{"formula": "Cu₂HgS₂Se₂Sn", "sg": "C2", "xc": "r2SCAN", "shear modulus G [GPa]": 23, "elastic modulus (E) [GPa]": 62}
{"formula": "O₂ScY", "sg": "R-3m", "xc": "r2SCAN", "shear modulus G [GPa]": 57, "elastic modulus (E) [GPa]": 149}
{"formula": "RbSb₂Sn₂", "sg": "C2/m", "xc": "r2SCAN+rVV10", "shear modulus G [GPa]": 17, "elastic modulus (E) [GPa]": 44}
{"formula": "Ca2Hf7O16", "sg": "R-3", "xc": "r2SCAN", "shear modulus G [GPa]": 99, "elastic modulus (E) [GPa]": 254}
{"formula": "AgGaTe₃Zn", "sg": "I-42d", "xc": "r2SCAN+rVV10", "shear modulus G [GPa]": 20, "elastic modulus (E) [GPa]": 53}
{"formula": "KO₂Tl", "sg": "R-3m", "xc": "r2SCAN+rVV10", "shear modulus G [GPa]": 36, "elastic modulus (E) [GPa]": 94}
{"formula": "fergusonite ErNbO₄", "xc": "r2SCAN", "shear modulus G [GPa]": 66, "elastic modulus (E) [GPa]": 175}
{"formula": "F₂O₂PRb", "sg": "Pnma", "xc": "PBEsol", "shear modulus G [GPa]": 6, "elastic modulus (E) [GPa]": 16}
{"formula": "LaMg4Cu", "sg": "P-62m", "xc": "r2SCAN", "shear modulus G [GPa]": 19, "elastic modulus (E) [GPa]": 51}
{"formula": "Ag₂O₂Pd", "sg": "Immm", "xc": "r2SCAN", "shear modulus G [GPa]": 20, "elastic modulus (E) [GPa]": 57}
{"formula": "In4GeSb2Te", "sg": "I-42m", "xc": "r2SCAN", "shear modulus G [GPa]": 21, "elastic modulus (E) [GPa]": 55}
{"formula": "As₃SiZr₂", "sg": "P-4m2", "xc": "r2SCAN", "shear modulus G [GPa]": 58, "elastic modulus (E) [GPa]": 150}
{"formula": "BiDy₅Ru₂", "sg": "I4/mcm", "xc": "r2SCAN", "shear modulus G [GPa]": 23, "elastic modulus (E) [GPa]": 61}
{"formula": "tetradymite-type Bi₂SeTe₂", "xc": "r2SCAN+rVV10", "shear modulus G [GPa]": 18, "elastic modulus (E) [GPa]": 46}
{"formula": "Nb₃Si₂", "sg": "P4/mbm", "xc": "r2SCAN", "shear modulus G [GPa]": 121, "elastic modulus (E) [GPa]": 303}
{"formula": "AsLiV", "sg": "P4/nmm", "xc": "PBEsol", "shear modulus G [GPa]": 38, "elastic modulus (E) [GPa]": 96}
{"formula": "CaWN3", "sg": "C2/m", "xc": "r2SCAN", "shear modulus G [GPa]": 43, "elastic modulus (E) [GPa]": 116}
{"formula": "C₂FeMgO₆", "sg": "R-3", "xc": "r2SCAN+U", "shear modulus G [GPa]": 54, "elastic modulus (E) [GPa]": 142}
{"formula": "N₆Ta₅", "sg": "P6₃/mcm", "xc": "PBEsol", "shear modulus G [GPa]": 186, "elastic modulus (E) [GPa]": 465}
{"formula": "Hf₆N₂O", "sg": "P-31m", "xc": "r2SCAN", "shear modulus G [GPa]": 126, "elastic modulus (E) [GPa]": 310}
{"formula": "NaCu(SO4)F", "sg": "C2/c", "xc": "r2SCAN+U+rVV10", "shear modulus G [GPa]": 28, "elastic modulus (E) [GPa]": 73}
{"formula": "O₆ScY₃", "sg": "R-3", "xc": "r2SCAN+rVV10", "shear modulus G [GPa]": 68, "elastic modulus (E) [GPa]": 178}
{"formula": "CdMg₂Te₃", "sg": "Cc", "xc": "r2SCAN+rVV10", "shear modulus G [GPa]": 13, "elastic modulus (E) [GPa]": 36}
{"formula": "Ca₂PbSnTe₄", "sg": "P4/mmm", "xc": "r2SCAN+rVV10", "shear modulus G [GPa]": 26, "elastic modulus (E) [GPa]": 65}